{"formula": "alluaudite-type NaCu4(AsO4)3", "xc": "r²SCAN", "electron density of states mass [m_e]": 10, "effective density of conduction states at 300 K [per cm³]": 8.1e+20, "distance to the next conduction band of its spin [eV]": 0.00, "hole mass [m_e]": 5.2, "hole density of states mass [m_e]": 4.9, "effective density of valence states at 300 K [per cm³]": 2.7e+20}
{"formula": "C22H17P", "sg": "P2_1", "xc": "r2SCAN+rVV10", "electron density of states mass [m_e]": 7.2, "effective density of conduction states at 300 K [per cm³]": 4.8e+20, "distance to the next conduction band [eV]": 0.00, "hole mass [m_e]": 12, "hole density of states mass [m_e]": 8.1, "effective density of valence states at 300 K [per cm³]": 5.7e+20}
{"formula": "Br8 K2 Pu1 Sn1", "sg": "P2/m", "xc": "r2SCAN+rVV10", "electron density of states mass [m_e]": 7.5, "effective density of conduction states at 300 K [per cm³]": 5.1e+20, "distance to the next conduction band of its spin [eV]": 0.06, "hole mass [m_e]": 3.7, "hole density of states mass [m_e]": 5.3, "effective density of valence states at 300 K [per cm³]": 3.1e+20}
{"formula": "Co2 F2 O3 Se1", "sg": "Pnma", "xc": "r2SCAN+U", "electron density of states mass [m_e]": 23, "effective density of conduction states at 300 K [per cm³]": 2.7e+21, "distance to the next conduction band of its spin [eV]": 0.00, "hole mass [m_e]": 18, "hole density of states mass [m_e]": 22, "effective density of valence states at 300 K [per cm³]": 2.6e+21}
{"formula": "Bi1 K3 Ni2 O6", "sg": "C2/m", "xc": "r2SCAN+U", "electron density of states mass [m_e]": 0.59, "effective density of conduction states at 300 K [per cm³]": 1.1e+19, "distance to the next conduction band of its spin [eV]": 0.65, "hole mass [m_e]": 9.1, "hole density of states mass [m_e]": 9.9, "effective density of valence states at 300 K [per cm³]": 7.8e+20}
{"formula": "h-YFeO3", "sg": "P6_3/mmc", "xc": "r2SCAN+U", "electron density of states mass [m_e]": 15, "effective density of conduction states at 300 K [per cm³]": 1.4e+21, "distance to the next conduction band of its spin [eV]": 0.00, "hole mass [m_e]": 4.4, "hole density of states mass [m_e]": 13, "effective density of valence states at 300 K [per cm³]": 1.1e+21}
{"formula": "F6 Mg1 Na2 Zn1", "sg": "P2_1/c", "xc": "r²SCAN", "electron density of states mass [m_e]": 0.55, "effective density of conduction states at 300 K [per cm³]": 1e+19, "distance to the next conduction band [eV]": 2.20, "hole mass [m_e]": 25, "hole density of states mass [m_e]": 28, "effective density of valence states at 300 K [per cm³]": 3.7e+21}
{"formula": "Co1 O9 Ru2 Sr3", "sg": "P-3m1", "xc": "r2SCAN+U", "electron density of states mass [m_e]": 4.0, "effective density of conduction states at 300 K [per cm³]": 2e+20, "distance to the next conduction band of its spin [eV]": 0.22, "hole mass [m_e]": 3.4, "hole density of states mass [m_e]": 5.9, "effective density of valence states at 300 K [per cm³]": 3.6e+20}
{"formula": "Ca1 Ce1 H6 Re1", "sg": "F-43m", "xc": "r²SCAN", "electron density of states mass [m_e]": 47, "effective density of conduction states at 300 K [per cm³]": 8.1e+21, "distance to the next conduction band of its spin [eV]": 0.00, "distance to the conduction bottom of the other spin [eV]": 0.29, "hole mass [m_e]": 16, "hole density of states mass [m_e]": 23}
{"formula": "Ge1 O5 Y2", "sg": "P2_1/c", "xc": "r²SCAN", "electron density of states mass [m_e]": 0.50, "effective density of conduction states at 300 K [per cm³]": 8.9e+18, "distance to the next conduction band [eV]": 1.07, "hole mass [m_e]": 3.4, "hole density of states mass [m_e]": 7.2, "effective density of valence states at 300 K [per cm³]": 4.9e+20}
{"formula": "Ra2CuO2Cl", "sg": "R-3m", "xc": "r2SCAN+rVV10", "electron density of states mass [m_e]": 0.58, "effective density of conduction states at 300 K [per cm³]": 1.1e+19, "distance to the next conduction band [eV]": 1.41, "hole mass [m_e]": 10, "hole density of states mass [m_e]": 18, "effective density of valence states at 300 K [per cm³]": 2e+21}
{"formula": "KAgCdSe2", "sg": "Cmme", "xc": "r2SCAN+rVV10", "electron density of states mass [m_e]": 0.29, "effective density of conduction states at 300 K [per cm³]": 3.9e+18, "distance to the next conduction band [eV]": 0.73, "hole mass [m_e]": 0.77, "hole density of states mass [m_e]": 0.96, "effective density of valence states at 300 K [per cm³]": 2.3e+19}